At the HSE06 level, Al_Zr point defect close to the interface of amorphous ZrO2 on amorphous Al2O3 (distance to interface 1 = 4.7 Å, in a-ZrO2, O coordination number 6) (remark: one site in one model; a metastable level; the glass itself may hold the carrier; this method missed its lab check) shows an unrelaxed trap level (0 → -1, initial-state geometry) above the valence band top of amorphous ZrO2 of 2.46 eV, an E_rel (q: 0 → -1, after the vertical transition) of 1.62 eV and a 1D configuration coordinate offset ΔQ, charge states 0/-1 of 4.3 amu^½ Å.